The (001) surface plane of vaesite (NiS₂) (11.0 Å film) was studied in DFT-PBE, where its surface energy equals 0.23 J/m2.

The (11-20) surface plane of rhombohedral MgAg (space group R-3m, no. 166) (4.5 Å film) was studied in BLYP (remark: doubtful: it includes the strain energy of another functional's geometry), where its surface energy equals 0.56 J/m2.

Within DFT-PBE, the (010) surface of CoCuSi2 (space group Pmn21) (10.4 Å film) is found to have a surface energy of 1.70 J/m2.

The (10-10) surface plane of trigonal MgZn₅O₆ (space group P31m, no. 157) (9.7 Å film) was studied in MACE-MPA-0+D3(BJ) (machine-learned potential), where its surface energy equals 1.25 J/m2.